Calculated properties

PBEsol gives Ga2LiRu (Fm-3m) a near-Fermi-level density of states (DOS, window half-width ≈ 0.2 eV) of 0.405 states/eV per atom, a mean Fermi velocity ⟨v_F⟩ of 7.194 10⁵ m/s, an isotropically averaged Drude plasma energy of 6.652 eV and a ρ × λ (directional average) of 8.561 10⁻¹⁶ Ω m².
LDA gives CCrMoN (P-6m2) (at 8 GPa) a near-Fermi-level density of states (DOS, window half-width ≈ 0.2 eV) of 0.363 states/eV per atom.
PBEsol gives β-MoGe2 (I4/mmm) a near-Fermi-level density of states (DOS, window half-width ≈ 0.2 eV) of 0.254 states/eV per atom and a mean Fermi velocity ⟨v_F⟩ of 4.031 10⁵ m/s.
PBEsol gives WMo2 (P-3m1) (+3% uniaxial strain along [0001]) a near-Fermi-level density of states (DOS, window half-width ≈ 0.2 eV) of 0.566 states/eV per atom, a mean Fermi velocity ⟨v_F⟩ of 7.446 10⁵ m/s and a stress along the uniaxial loading direction (positive for tension) of 8.583 GPa.
r²SCAN predicts that D022 TaAl3 (I4/mmm) (-2% uniaxial strain along [001]) has a near-Fermi-level density of states (DOS, window half-width ≈ 0.2 eV) of 0.135 states/eV per atom.
PBE gives Hf2N3Nb (P-3m1) a near-Fermi-level density of states (DOS, window half-width ≈ 0.2 eV) of 0.315 states/eV per atom.
PBE gives Ge2Ir2NiSi (P3m1) (on the lattice of Co2NiGe2Si) a near-Fermi-level density of states (DOS, window half-width ≈ 0.2 eV) of 0.249 states/eV per atom.
LDA gives CuGaS2 (P3m1) (remark: doubtful: the average over energy may be far from the value at the Fermi level itself, and can even change the other way) a near-Fermi-level density of states (DOS, window half-width ≈ 0.2 eV) of 0.153 states/eV per atom.
LDA gives PbSSeZn (P4/mmm) a near-Fermi-level density of states (DOS, window half-width ≈ 0.2 eV) of 0.223 states/eV per atom and a mean Fermi velocity ⟨v_F⟩ of 7.500 10⁵ m/s.
LDA predicts that GeOS (P4/nmm) has a near-Fermi-level density of states (DOS, window half-width ≈ 0.2 eV) of 0.507 states/eV per atom.
PBE gives HfMoTe4 (P-6m2) a near-Fermi-level density of states (DOS, window half-width ≈ 0.2 eV) of 0.297 states/eV per atom.
r²SCAN predicts that Sn2CSi (R3m) (+1% biaxial strain in the (0001) plane) has a near-Fermi-level density of states (DOS, window half-width ≈ 0.2 eV) of 0.168 states/eV per atom and a mean Fermi velocity ⟨v_F⟩ of 3.930 10⁵ m/s.
PBE gives Al3As3Ca2 (P4mm) a near-Fermi-level density of states (DOS, window half-width ≈ 0.2 eV) of 0.245 states/eV per atom.
PBE gives Au2AlBC2 (P-6m2) a near-Fermi-level density of states (DOS, window half-width ≈ 0.2 eV) of 0.224 states/eV per atom.
revTPSS predicts that HMo (P42/mmc) has a near-Fermi-level density of states (DOS, window half-width ≈ 0.2 eV) of 0.571 states/eV per atom and a mean Fermi velocity ⟨v_F⟩ of 4.807 10⁵ m/s.
PBEsol predicts that Sr2FeOsO6 (P4/mmm) has a near-Fermi-level density of states (DOS, window half-width ≈ 0.2 eV) of 0.431 states/eV per atom, a spin polarisation of the electronic states near the Fermi level of 25.20 % and a largest local magnetic moment (spin contribution) of 4.073 μB.
LDA gives Bi2CaPb (P4/mmm) (-0.5% uniaxial strain along [100]) a near-Fermi-level density of states (DOS, window half-width ≈ 0.2 eV) of 0.586 states/eV per atom, a mean Fermi velocity ⟨v_F⟩ of 6.829 10⁵ m/s, a strain energy of 0.029 meV atom⁻¹ and a stress along the uniaxial loading direction (positive for tension) of -0.069 GPa.
LDA (VWN) predicts that Co3Ge2SiTi3 (P-6) (at 8 GPa) has a near-Fermi-level density of states (DOS, window half-width ≈ 0.2 eV) of 0.747 states/eV per atom.
LDA gives alpha-Ti (P63/mmc) (-0.8% biaxial strain in the (10-10) plane) a near-Fermi-level density of states (DOS, window half-width ≈ 0.2 eV) of 1.058 states/eV per atom, a mean Fermi velocity ⟨v_F⟩ of 2.577 10⁵ m/s, a strain energy of 1.890 meV atom⁻¹ and an average in-plane stress (tensile positive) of -1.531 GPa.
revPBE predicts that Au2CoCu (C2/m) (+2% biaxial strain in the (100) plane) has a near-Fermi-level density of states (DOS, window half-width ≈ 0.2 eV) of 0.929 states/eV per atom, a mean Fermi velocity ⟨v_F⟩ of 2.735 10⁵ m/s, a spin polarisation of the electronic states near the Fermi level of -70.62 % and a largest local magnetic moment (spin contribution) of 1.735 μB.
r2SCAN+rVV10 predicts that MoNbPt6 (P-6m2) (on the lattice of NbMoCo6) has a near-Fermi-level density of states (DOS, window half-width ≈ 0.2 eV) of 0.649 states/eV per atom.
PBE+D3(BJ) gives TaSn2Se6 (P-3m1) (on the lattice of VSn2Se6) a near-Fermi-level density of states (DOS, window half-width ≈ 0.2 eV) of 0.264 states/eV per atom.
PBE gives rock-salt VN (Fm-3m) a near-Fermi-level density of states (DOS, window half-width ≈ 0.2 eV) of 0.861 states/eV per atom and a mean Fermi velocity ⟨v_F⟩ of 4.369 10⁵ m/s.
PBEsol predicts that Al2C3Zr5 (R-3m) (+1.5% uniaxial strain along [11-20]) has a near-Fermi-level density of states (DOS, window half-width ≈ 0.2 eV) of 0.299 states/eV per atom, a strain energy of 3.008 meV atom⁻¹ and a stress along the uniaxial loading direction (positive for tension) of 3.943 GPa.